Simulation summary

* formation of SiOC(CF₃)(CHC(CF₃)(O))* and CH₃* from Si(CH₃)(OC(CF₃)(CHC(CF₃)(O)))* on the (111) surface of iridium: RPBE//rev-vdW-DF2 E_a from the adsorbed reactant 1.18 eV
* reaction AlH(acac)* → Al(acac)* + H* on Ru(0001), acac: acetylacetonate: RPBE//rev-vdW-DF2 (remark: the top lies below the separated reactants or products) E_a from the adsorbed reactant 0.09 eV
* decomposition of surface-bound SiH₂OH to surface-bound SiHOH and hydrogen adatom on Mo(110): RPBE//rev-vdW-DF2 E_a from the adsorbed reactant 0.09 eV
* elementary step *SiHF → *SiF + *H on tetragonal-phase MoSi₂(110) with mixed Mo/Si termination: optB88-vdW//rev-vdW-DF2 (remark: the same calculation in rev-vdW-DF2 missed its lab check) E_a from the adsorbed reactant 0.59 eV
* the reaction Ru(acac)(CO)* → Ru(CO)* + acac* on Al-terminated RuAl(100), acac: acetylacetonate: optB88-vdW//rev-vdW-DF2 (remark: the same calculation in rev-vdW-DF2 missed its lab check; the top lies below the separated reactants or products) E_a from the adsorbed reactant 0.26 eV
* decomposition of surface-bound CH₃CH(CH₃)OH to surface-bound CH₃CH(CH₂)OH and hydrogen adatom on Ni(111): rev-vdW-DF2 (remark: this method missed its lab check) E_a from the adsorbed reactant 0.81 eV, apparent activation energy relative to the gas-phase reactant 0.09 eV
* the reaction CH3CH(CH3)NCCH3* → CH3CH(CH3)NCCH2* + H* on Ni/Si-terminated NiSi(111): RPBE//rev-vdW-DF2 E_a from the adsorbed reactant 1.31 eV
* reaction Co(CH2CHCH2)* → Co* + CH2CHCH2* on Si-terminated CoSi2(111) precovered with 16.1 Si per nm², slab area 1.12 × 10⁻¹⁴ cm² per cell: r2SCAN+rVV10//rev-vdW-DF2 (remark: the same calculation in rev-vdW-DF2 missed its lab check on clean surfaces' barriers) E_a from the adsorbed reactant 0.97 eV, reverse activation energy relative to the separately adsorbed products 0.73 eV, transition-state energy relative to that on the clean surface, both referenced to the gas phase 0.69 eV
* reaction Ti(CH3CH(CH3)O)4* → Ti(CH3CH(CH3)O)3* + CH3CH(CH3)O* on Si-terminated C49-TiSi2(021) (axes a < c < b): optB88-vdW//rev-vdW-DF2 (remark: the same calculation in rev-vdW-DF2 missed its lab check) E_a from the adsorbed reactant 0.31 eV, apparent activation energy relative to the gas-phase reactant -1.71 eV
* bond-breaking step that turns adsorbed CH₃C(CH)N into adsorbed CH₃CCH plus nitrogen adatom on Co/Si-terminated CoSi(100): RPBE//rev-vdW-DF2 E_a from the adsorbed reactant 1.56 eV
* cyclo[CH(SiCl₂)CHCHCHCH]* -> (Cp)* + SiCl₂* on Si-terminated Mo₃Si(110): optB88-vdW//rev-vdW-DF2 (remark: the same calculation in rev-vdW-DF2 missed its lab check; the barrier may be far too high, as the path may not begin at the reactant's lowest pose) E_a from the adsorbed reactant 0.93 eV
* elementary step AlH(CH₃)₂* → AlH(CH₃)* + CH₃* over the Al termination of θ-CuAl₂(001) in the presence of 6.8 preadsorbed CH₃ species per nm², slab area 1.46 × 10⁻¹⁴ cm² per cell: RPBE//rev-vdW-DF2 (remark: the surface itself rearranges; the layer rearranges into a higher form than its reference, and a lower one may exist; the saddle has no imaginary mode on a rigid slab; the reactant is unbound in this method, so this means little) E_a from the adsorbed reactant 0.63 eV
* the reaction HCOOH* → HCOO* + H* on Co(0001): RPBE//rev-vdW-DF2 E_a from the adsorbed reactant 0.47 eV, apparent activation energy relative to the gas-phase reactant 0.43 eV
* bond-breaking step that turns adsorbed CHCHN into adsorbed CCHN plus hydrogen adatom on Al/Ni-terminated NiAl(110): optB88-vdW//rev-vdW-DF2 (remark: the same calculation in rev-vdW-DF2 missed its lab check) E_a from the adsorbed reactant 1.05 eV
* Mo(CO)4(a) → Mo(CO)3(a) + CO(a) at the Si-terminated Mo5Si3(110) surface: optB88-vdW//rev-vdW-DF2 (remark: the same calculation in rev-vdW-DF2 missed its lab check) E_a from the adsorbed reactant 0.10 eV
* the reaction cyclo[CH2CH2CH2CHCH]* → cyclo[CH2CH2CHCHCH]* + H* on Ru/Si-terminated CsCl-type RuSi(110): rev-vdW-DF2 (remark: this method missed its lab check) E_a from the adsorbed reactant 0.95 eV, apparent activation energy relative to the gas-phase reactant -0.11 eV
* the reaction CH2NH* → CH2N* + H* on Si-terminated ZrSi2(021) (axes c < a < b): optB88-vdW//rev-vdW-DF2 (remark: the same calculation in rev-vdW-DF2 missed its lab check) E_a from the adsorbed reactant 1.15 eV, apparent activation energy relative to the gas-phase reactant -0.76 eV
* reaction AlCpI2* → AlI2* + (Cp)* on Al/Rh-terminated RhAl(110): optB88-vdW//rev-vdW-DF2 (remark: the same calculation in rev-vdW-DF2 missed its lab check; close to its periodic image, so may depend on the cell's size; the barrier may be far too high, as the path may not begin at the reactant's lowest pose; only an estimate, as no saddle converged) E_a from the adsorbed reactant 1.12 eV, apparent activation energy relative to the gas-phase reactant -1.85 eV
* the reaction CCHCHCHC* → CCHCHCC* + H* on Cu(111): r2SCAN+rVV10//rev-vdW-DF2 (remark: the same calculation in rev-vdW-DF2 missed its lab check; a much lower path may exist) E_a from the adsorbed reactant 1.70 eV
* decomposition of surface-bound CH₃NHCCH₂ to surface-bound CH₂CNHCH₂ and hydrogen adatom on Rh(111): r2SCAN+rVV10//rev-vdW-DF2 (remark: the same calculation in rev-vdW-DF2 missed its lab check; the slab's lower magnetic state isn't used) E_a from the adsorbed reactant 0.77 eV
* bond-breaking step that turns adsorbed AlBr₃ into adsorbed AlBr₂ plus bromine adatom on Al/Sc-terminated Al₃Sc(111): r2SCAN+rVV10//rev-vdW-DF2 (remark: the same calculation in rev-vdW-DF2 missed its lab check) E_a from the adsorbed reactant 0.12 eV, apparent activation energy relative to the gas-phase reactant -1.97 eV
* reaction Mo((CH3)3CN)2(N(CH3)2)(NH)* → Mo((CH3)3CN)2(N(CH3)2)* + NH* on Mo/N-terminated β-Mo2N(001): rev-vdW-DF2 (remark: this method missed its lab check; the program warned about an electronic state) E_a from the adsorbed reactant 1.08 eV
* the reaction WCl5* → WCl4* + Cl* on W(110): optB88-vdW//rev-vdW-DF2 (remark: the same calculation in rev-vdW-DF2 missed its lab check; it probably has a faster way to split) E_a from the adsorbed reactant 0.11 eV, apparent activation energy relative to the gas-phase reactant -5.43 eV
* the reaction cyclo[CCCHCHCH]* → cyclo[CCCCHCH]* + H* on Sc/Si-terminated ScSi(010) (axes c < a < b): rev-vdW-DF2 (remark: this method missed its lab check; the barrier may be too low, as DFT didn't follow the whole path) E_a from the adsorbed reactant 1.38 eV
* Nb(CH2)(CH3)2Cl2(a) → Nb(CH3)2Cl2(a) + CH2(a) at the Si-terminated NbSi2(10-12) surface: r2SCAN+rVV10//rev-vdW-DF2 (remark: the same calculation in rev-vdW-DF2 missed its lab check; a bond is so stretched that an adsorbate may be little more than its pieces; the barrier may be far too high, as the path may not begin at the reactant's lowest pose) E_a from the adsorbed reactant 1.36 eV
* the reaction C2H4* → 2 CH2* on Si-terminated IrSi(011) (axes b < a < c): rev-vdW-DF2 (remark: this method missed its lab check) E_a from the adsorbed reactant 1.50 eV, apparent activation energy relative to the gas-phase reactant 0.34 eV